DFT results

We ran r2SCAN on hexagonal Li2B6C15N3 in P-62m and found that its incompressibility is 128 GPa.
We ran r2SCAN on monoclinic LaCuSe2 in P2_1/c and found that its net magnetic moment μ is 0.0 μ_B/atom.
When Ba4HfTi3O12 in I4mm is calculated with G0W0@r2SCAN, the calculated G₀W₀ gap is 3.87 eV.
When orthorhombic Rb2Zn2ZrSeS4 in Cmcm is calculated with r2SCAN, the atomic volume is 26 Å^3/atom.
When monoclinic PdHf8Ti15O48 in Cm is calculated with r2SCAN, the atomic volume is 11 Å^3/atom.
When cubic Ca3CoO4 in I-43m is calculated with r2SCAN, the heat of formation is -2.6 eV per atom.
When Ra2CeOsO6 in Fm-3m is calculated with r2SCAN+U, the heat of formation is -2.7 eV per atom.
When a (010)-oriented surface of orthorhombic Li2SiS3 in Cmc2_1 is calculated with r2SCAN+rVV10, the surface energy γ is 0.5 J/m².
When wurtzite AlSb in P63mc is calculated with r2SCAN+rVV10, the net magnetic moment μ is 0.0 μ_B/atom.
When CdB6O10 in P213 is calculated with r2SCAN, the atomic volume is 11 Å^3/atom.
We ran r2SCAN on tetragonal Nb2Ni5Cu in P4/mmm and found that its incompressibility is 221 GPa.
We ran r2SCAN on a (013)-oriented surface of orthorhombic MoNiB in Pnma (NSP calculation) and found that its surface energy γ is 3.2 J/m².